formula & space group & functional & result \\
\hline
orthorhombic Ga$_{3}$ZrSc & Cmcm & r²SCAN & Sc-site V$_{zz}$ -1.59 ×10²¹ V/m²; asymmetry parameter of the electric field gradient at Sc 0.35; Sc quadrupolar coupling constant C$_{Q}$ (absolute value) 8.44 MHz; frequency of the uppermost Sc NQR line 1.79 MHz; Zr-site V$_{zz}$ -5.20 ×10²¹ V/m²; asymmetry parameter of the electric field gradient at Zr 0.38 \\
monoclinic CsSF$_{5}$ & P2$_{1}$/m & r²SCAN & Cs-site V$_{zz}$ -2.89 ×10²¹ V/m²; asymmetry parameter of the electric field gradient at Cs 0.88; Cs quadrupolar coupling constant C$_{Q}$ (absolute value) 0.240 MHz; frequency of the uppermost Cs NQR line 0.047 MHz; S-site V$_{zz}$ -13.8 ×10²¹ V/m²; asymmetry parameter of the electric field gradient at S 0.01 \\
Ni5Pt2Sb & Fmmm & r²SCAN & Sb-site V$_{zz}$ 6.60 ×10²¹ V/m²; asymmetry parameter of the electric field gradient at Sb 0.27; Sb quadrupolar coupling constant C$_{Q}$ (absolute value) 86.6 MHz; frequency of the uppermost Sb NQR line 25.6 MHz \\
orthorhombic MoCd$_{2}$NaF$_{8}$ & Cmmm & r²SCAN+U & Na-site V$_{zz}$ -1.61 ×10²¹ V/m²; asymmetry parameter of the electric field gradient at Na 0.69; Na quadrupolar coupling constant C$_{Q}$ (absolute value) 4.04 MHz; frequency of the uppermost Na NQR line 2.17 MHz; Cd-site V$_{zz}$ -4.00 ×10²¹ V/m²; asymmetry parameter of the electric field gradient at Cd 0.99 \\
triclinic W$_{2}$AgBaO$_{8}$ & P-1 & r²SCAN & W-site V$_{zz}$ -16.4 ×10²¹ V/m²; asymmetry parameter of the electric field gradient at W 0.75 \\
KNpO2(CO3) & P63/mmc & r²SCAN+U & K-site V$_{zz}$ 0.68 ×10²¹ V/m²; asymmetry parameter of the electric field gradient at K 0.41; K quadrupolar coupling constant C$_{Q}$ (absolute value) 0.999 MHz; frequency of the uppermost K NQR line 0.513 MHz; C-site V$_{zz}$ 2.87 ×10²¹ V/m²; asymmetry parameter of the electric field gradient at C 0.01 \\
double perovskite NaPr$_{2}$IrO$_{6}$ & - & r²SCAN & Na-site V$_{zz}$ 1.00 ×10²¹ V/m²; asymmetry parameter of the electric field gradient at Na 0.54; Na quadrupolar coupling constant C$_{Q}$ (absolute value) 2.51 MHz; frequency of the uppermost Na NQR line 1.31 MHz \\
orthorhombic Ga$_{2}$Ti$_{5}$Sb$_{2}$ & Cmce & r²SCAN & Ga-site V$_{zz}$ 2.68 ×10²¹ V/m²; asymmetry parameter of the electric field gradient at Ga 0.01; Ga quadrupolar coupling constant C$_{Q}$ (absolute value) 11.1 MHz; frequency of the uppermost Ga NQR line 5.54 MHz; Sb-site V$_{zz}$ 8.03 ×10²¹ V/m²; asymmetry parameter of the electric field gradient at Sb 0.65 \\
trigonal UCrYO$_{6}$ & P-31c & r²SCAN+U & Y-site V$_{zz}$ -1.25 ×10²¹ V/m²; asymmetry parameter of the electric field gradient at Y 0.00; Cr-site V$_{zz}$ -0.45 ×10²¹ V/m²; asymmetry parameter of the electric field gradient at Cr 0.00; Cr quadrupolar coupling constant C$_{Q}$ (absolute value) 1.64 MHz; frequency of the uppermost Cr NQR line 0.821 MHz \\
orthorhombic Ru$_{5}$VZr$_{6}$ & Immm & r²SCAN & V-site V$_{zz}$ 0.37 ×10²¹ V/m²; asymmetry parameter of the electric field gradient at V 0.95; V quadrupolar coupling constant C$_{Q}$ (absolute value) 0.461 MHz; frequency of the uppermost V NQR line 0.089 MHz \\
cubic PtSbSe & P2$_{1}$3 & r²SCAN & Sb-site V$_{zz}$ 27.9 ×10²¹ V/m²; asymmetry parameter of the electric field gradient at Sb 0.00; Sb quadrupolar coupling constant C$_{Q}$ (absolute value) 366 MHz; frequency of the uppermost Sb NQR line 110 MHz; Se-site V$_{zz}$ 2.20 ×10²¹ V/m²; asymmetry parameter of the electric field gradient at Se 0.00 \\
tetragonal Ag$_{3}$PdTi$_{8}$ & P4/mmm & r²SCAN & Pd-site V$_{zz}$ -3.94 ×10²¹ V/m²; asymmetry parameter of the electric field gradient at Pd 0.00; Pd quadrupolar coupling constant C$_{Q}$ (absolute value) 62.9 MHz; frequency of the uppermost Pd NQR line 18.9 MHz \\
Cs2PbCoBr6 & C2/m & r²SCAN+U+rVV10 & Co-site V$_{zz}$ 7.77 ×10²¹ V/m²; asymmetry parameter of the electric field gradient at Co 0.07; Co quadrupolar coupling constant C$_{Q}$ (absolute value) 78.9 MHz; frequency of the uppermost Co NQR line 16.9 MHz \\
monoclinic Mo$_{2}$SmSbO$_{9}$ & C2/c & r²SCAN & Sb-site V$_{zz}$ -40.0 ×10²¹ V/m²; asymmetry parameter of the electric field gradient at Sb 0.04; Sb quadrupolar coupling constant C$_{Q}$ (absolute value) 525 MHz; frequency of the uppermost Sb NQR line 157 MHz \\
tetragonal Mg$_{4}$Sc$_{5}$La & P4/mmm & r²SCAN & La-site V$_{zz}$ -9.67 ×10²¹ V/m²; asymmetry parameter of the electric field gradient at La 0.00; La quadrupolar coupling constant C$_{Q}$ (absolute value) 48.2 MHz; frequency of the uppermost La NQR line 10.3 MHz \\
hexagonal Ti$_{4}$Zr$_{3}$ & P6$_{3}$/m & r²SCAN & Zr-site V$_{zz}$ 5.35 ×10²¹ V/m²; asymmetry parameter of the electric field gradient at Zr 0.59; Zr quadrupolar coupling constant C$_{Q}$ (absolute value) 22.8 MHz; frequency of the uppermost Zr NQR line 6.45 MHz \\
La2Pd4CuSb3 & P-4m2 & r²SCAN & La-site V$_{zz}$ -0.42 ×10²¹ V/m²; asymmetry parameter of the electric field gradient at La 0.12; La quadrupolar coupling constant C$_{Q}$ (absolute value) 2.11 MHz; frequency of the uppermost La NQR line 0.450 MHz; Cu-site V$_{zz}$ 3.33 ×10²¹ V/m²; asymmetry parameter of the electric field gradient at Cu 0.00 \\
rhombohedral GaRu$_{3}$Y$_{2}$ & R-3m & r²SCAN & Ga-site V$_{zz}$ -7.23 ×10²¹ V/m²; asymmetry parameter of the electric field gradient at Ga 0.00; Ga quadrupolar coupling constant C$_{Q}$ (absolute value) 29.9 MHz; frequency of the uppermost Ga NQR line 15.0 MHz \\
monoclinic Au$_{6}$Pd$_{2}$V & C2/m & r²SCAN & V-site V$_{zz}$ 1.62 ×10²¹ V/m²; asymmetry parameter of the electric field gradient at V 0.57; V quadrupolar coupling constant C$_{Q}$ (absolute value) 2.04 MHz; frequency of the uppermost V NQR line 0.423 MHz; Pd-site V$_{zz}$ -2.80 ×10²¹ V/m²; asymmetry parameter of the electric field gradient at Pd 0.19 \\
orthorhombic Zn$_{2}$RuCa$_{2}$ & Immm & r²SCAN & Ca-site V$_{zz}$ -2.20 ×10²¹ V/m²; asymmetry parameter of the electric field gradient at Ca 0.92; Ca quadrupolar coupling constant C$_{Q}$ (absolute value) 2.17 MHz; frequency of the uppermost Ca NQR line 0.423 MHz; Ru-site V$_{zz}$ 5.83 ×10²¹ V/m²; asymmetry parameter of the electric field gradient at Ru 0.27 \\
orthorhombic Pd1 Rh1 Sr6 & Amm2 & r²SCAN+rVV10 & Rh-site V$_{zz}$ -2.02 ×10²¹ V/m²; asymmetry parameter of the electric field gradient at Rh 0.53; Pd-site V$_{zz}$ -4.65 ×10²¹ V/m²; asymmetry parameter of the electric field gradient at Pd 0.96; Pd quadrupolar coupling constant C$_{Q}$ (absolute value) 74.2 MHz; frequency of the uppermost Pd NQR line 19.8 MHz \\
monoclinic Pd$_{8}$Fe$_{2}$Ta & C2/m & r²SCAN & Ta-site V$_{zz}$ -3.41 ×10²¹ V/m²; asymmetry parameter of the electric field gradient at Ta 0.27; Ta quadrupolar coupling constant C$_{Q}$ (absolute value) 262 MHz; frequency of the uppermost Ta NQR line 55.6 MHz; Fe-site V$_{zz}$ 0.83 ×10²¹ V/m²; asymmetry parameter of the electric field gradient at Fe 0.87 \\
trigonal Ga$_{3}$Sr$_{3}$Ge$_{2}$SbO$_{14}$ & P321 & r²SCAN & Sr-site V$_{zz}$ 4.11 ×10²¹ V/m²; asymmetry parameter of the electric field gradient at Sr 0.45; Sr quadrupolar coupling constant C$_{Q}$ (absolute value) 30.3 MHz; frequency of the uppermost Sr NQR line 4.96 MHz; Ga-site V$_{zz}$ -6.43 ×10²¹ V/m²; asymmetry parameter of the electric field gradient at Ga 0.13 \\
triclinic C$_{15}$H$_{11}$ClN$_{4}$ & P-1 & r²SCAN+rVV10 & Cl-site V$_{zz}$ 34.7 ×10²¹ V/m²; asymmetry parameter of the electric field gradient at Cl 0.14; Cl quadrupolar coupling constant C$_{Q}$ (absolute value) 68.6 MHz; frequency of the uppermost Cl NQR line 34.4 MHz \\
Y3Rh9Sn3Si2 & P-62m & r²SCAN & Y-site V$_{zz}$ 2.95 ×10²¹ V/m²; asymmetry parameter of the electric field gradient at Y 0.11; Sn-site V$_{zz}$ 4.29 ×10²¹ V/m²; asymmetry parameter of the electric field gradient at Sn 0.44; Si-site V$_{zz}$ -2.02 ×10²¹ V/m²; asymmetry parameter of the electric field gradient at Si 0.00 \\
Na3LaAc2Te6 & C2/m & r²SCAN+rVV10 & La-site V$_{zz}$ 1.52 ×10²¹ V/m²; asymmetry parameter of the electric field gradient at La 0.27; La quadrupolar coupling constant C$_{Q}$ (absolute value) 7.58 MHz; frequency of the uppermost La NQR line 1.61 MHz; Ac-site V$_{zz}$ 3.64 ×10²¹ V/m²; asymmetry parameter of the electric field gradient at Ac 0.26 \\
C8H8CuN10O4 & P21/c & r²SCAN+rVV10 & Cu-site V$_{zz}$ -10.4 ×10²¹ V/m²; asymmetry parameter of the electric field gradient at Cu 0.09; Cu quadrupolar coupling constant C$_{Q}$ (absolute value) 55.5 MHz; frequency of the uppermost Cu NQR line 27.8 MHz \\
monoclinic NpMn$_{2}$Li$_{3}$Se$_{6}$ & C2/m & r²SCAN & Mn-site V$_{zz}$ -0.17 ×10²¹ V/m²; asymmetry parameter of the electric field gradient at Mn 0.33; Mn quadrupolar coupling constant C$_{Q}$ (absolute value) 1.32 MHz; frequency of the uppermost Mn NQR line 0.387 MHz \\
monoclinic Sn$_{3}$GaIr$_{2}$Ba$_{2}$ & Cm & r²SCAN & Ga-site V$_{zz}$ 11.1 ×10²¹ V/m²; asymmetry parameter of the electric field gradient at Ga 0.03; Ga quadrupolar coupling constant C$_{Q}$ (absolute value) 46.1 MHz; frequency of the uppermost Ga NQR line 23.0 MHz \\
beta-Pb$_{3}$P$_{2}$O$_{8}$ & R-3m & r²SCAN+rVV10 & P-site V$_{zz}$ -0.053 ×10²¹ V/m²; asymmetry parameter of the electric field gradient at P 0.00 \\
Be2Si2AsP3 & C2 & r²SCAN & Be-site V$_{zz}$ 0.073 ×10²¹ V/m²; asymmetry parameter of the electric field gradient at Be 0.23; Be quadrupolar coupling constant C$_{Q}$ (absolute value) 0.093 MHz; frequency of the uppermost Be NQR line 0.047 MHz; Si-site V$_{zz}$ 0.20 ×10²¹ V/m²; asymmetry parameter of the electric field gradient at Si 0.63 \\
orthorhombic Zn$_{2}$CoZr & Pmmn & r²SCAN & Zr-site V$_{zz}$ -7.41 ×10²¹ V/m²; asymmetry parameter of the electric field gradient at Zr 0.31; Zr quadrupolar coupling constant C$_{Q}$ (absolute value) 31.5 MHz; frequency of the uppermost Zr NQR line 9.29 MHz; Co-site V$_{zz}$ -3.68 ×10²¹ V/m²; asymmetry parameter of the electric field gradient at Co 0.97 \\